* alpha-quartz SiO₂ (P3₂21), P–P complex (P_{Si}–P_{Si}), charge +1, spin 1/2, about C1 symmetry, nucleus: O with 1 P at 1.60 Å and 1 Si at 1.64 Å, 1.6 Å from the atom with the most spin: PBEsol on HSE06 geometries (remark: this charge is never the stable one) ¹⁷O Fermi contact term -98.9 MHz, axial component of the ¹⁷O hyperfine tensor, (A∥ − A_iso)/2 -25.3 MHz, nuclear quadrupole coupling constant of ¹⁷O -6.00 MHz, ∫(ρ↑ − ρ↓) dV over the atom's Voronoi cell 0.151 electrons
* the gas-phase dissociation Rh(NH2)(OAc)2 → Rh(OAc)2 + NH2: ωB97M-V//ωB97X-D3(BJ) (remark: not checked against measurements) BDE at 0 K 1.73 eV
* clean (111) surface of copper, C atom (in CO; bonded to O, and to 3 Cu of the surface) of reacted COS (split into CO (on Cu) and S (on Cu)), coverage 1.14 × 10¹⁴ cm⁻²: PBEsol ΔSCF on r²SCAN+rVV10 geometries (remark: its lab check passed, but had no case like this; other products may be lower) C 1s core-level binding energy (CLBE, Fermi-level reference, aligned to one measured peak) 285.80 eV
* reduced-density amorphous InGaZnO₄ (ρ = 5.24 g cm⁻³), Ga atom (bonded to 4 O at 1.82 to 1.87 Å), non-defective cell, melt-quench realization 1: r²SCAN with semicore states (remark: such values missed their lab check; a learned potential made the glass) ⁷¹Ga QCC (C_Q) 13.9 MHz
* oxygen ingress at the Co/Si-terminated (100) face of CoSi, 1.3 O atoms per nm², from the lowest-energy adsorption site to the lowest-energy subsurface site at depth ≤ 2.15 Å: r²SCAN+rVV10 + harmonic transition-state theory on rescaled rev-vdW-DF2 geometries and vibrations (remark: not checked against measurements; the slab may have a lower magnetic state) rate constant at 200 °C expressed as log₁₀(k/s⁻¹) -22.7, rate constant at 300 °C expressed as log₁₀(k/s⁻¹) -16.5, rate constant at 400 °C expressed as log₁₀(k/s⁻¹) -12.2
* wurtzite AlN with Gd on 25% of the cation sites, stress-free, one quasi-random Al36Gd12N48 cell, lowest unconstrained path found for polarization reversal in 48 formula units: HSE06 on r²SCAN+rVV10 geometries (remark: not checked against measurements) energy barrier for polarization reversal 49.3 meV per formula unit
* alpha-Ti (P6₃/mmc), substitutional Be dopant (Be_{Ti}): PBEsol (remark: this method missed its lab check) P_min, lowest principal value of the elastic dipole tensor P_ij (P > 0 for expansion) -6.5 eV, second-largest principal component of the elastic dipole tensor (positive if the defect expands the lattice) -5.8 eV, largest eigenvalue of the defect force-dipole tensor (positive when the defect expands the lattice) -5.8 eV
* gas-phase ion-pair formation e⁻ + LaMeCl2 → LaCl2⁺ + CH3⁻ + e⁻: B2GP-PLYP-D3(BJ)//ωB97X-D3(BJ) (remark: not checked against measurements) thermochemical threshold E_th(0 K) 8.66 eV